* monoclinic hafnium(IV) oxide, N in an interstitial position, N↑ − N↓ equivalent to 0 μB at q = +3 and 1 μB at q = +2: HSE06 + one-dimensional multiphonon theory (remark: the host also self-traps holes; the repulsion is overstated; such values missed their lab check badly, and real capture can be far faster) direct MPE hole capture cross section at 300 K (initial charge +2) 7.1e-21 cm², direct MPE hole capture cross section at 150 K (initial charge +2) 1.9e-22 cm², direct MPE hole capture cross section at 450 K (initial charge +2) 3.8e-20 cm², Cp (300 K, direct multiphonon capture, defect charge q = +2 before capture) 4.7e-14 cm³/s, Ea of the hole-capture cross-section σp(T) around 300 K (initial charge state q = +2) 0.12 eV
* β-trisilicon tetranitride [P6_3/m], As substitutional on N, at the N site with 3 Si neighbors (average distance 1.74 Å), spin moment 1 μB in the -3 charge state and 0 μB in the -4 charge state: HISS + one-dimensional multiphonon theory with HSE06 coupling (remark: it has rearranged away from the named sites; one charge is never the lowest (negative U); an unsure charge correction; the repulsion is overstated; such values missed their lab check badly, and real capture can be far faster) direct MPE electron capture cross section at 300 K (initial charge -3) 6.1e-21 cm²
* 4H-carborundum, Os substitutional on Si, at the h site of Si, total magnetic moment 0 μ_B for q = 0 and 1 μ_B for q = -1: HSE06 + one-dimensional multiphonon theory (remark: such values missed their lab check badly, and real capture can be far faster) direct MPE electron capture cross section at 300 K (initial charge 0) 7.5e-15 cm², direct MPE electron capture cross section at 150 K (initial charge 0) 1.1e-14 cm², direct MPE electron capture cross section at 450 K (initial charge 0) 6.2e-15 cm², electron trapping coefficient at 300 K via direct multiphonon emission, trap charge state 0 prior to capture 1.5e-07 cm³/s, thermal activation energy of σn near 300 K, electron capture at q = 0 -0.01 eV
* InGaZnO4 [P2/m], vacancy of Ga next to a vacancy of O, with its cations ordered, on the O site with 2 Ga + 2 Zn neighbours at a mean 2.03 Å, net spin 1 μB at charge +2 and 2 μB at charge +1, in a metastable form at charge +1: r2SCAN + one-dimensional multiphonon theory with HSE06 coupling (remark: one charge is never the lowest (negative U); a lower electronic state was found; one charge would lose its carrier to a band; from an extrapolated curve; other routes probably dominate; such values missed their lab check badly, and real capture can be far faster) direct MPE electron capture cross section at 300 K (initial charge +2) 1.5e-17 cm²
* hexagonal gallium mononitride, Cr substitutional on Ga, N↑ − N↓ equivalent to 2 μB at q = +1 and 3 μB at q = 0: HSE06 + one-dimensional multiphonon theory (remark: from an extrapolated curve; other routes probably dominate; such values missed their lab check badly, and real capture can be far faster) direct MPE electron capture cross section at 300 K (initial charge +1) 5.1e-17 cm², direct MPE electron capture cross section at 150 K (initial charge +1) 8.7e-17 cm², direct MPE electron capture cross section at 450 K (initial charge +1) 4.1e-17 cm², electron trapping coefficient at 300 K via direct multiphonon emission, trap charge state +1 prior to capture 1.3e-09 cm³/s, thermal activation energy of σn near 300 K, electron capture at q = +1 -0.02 eV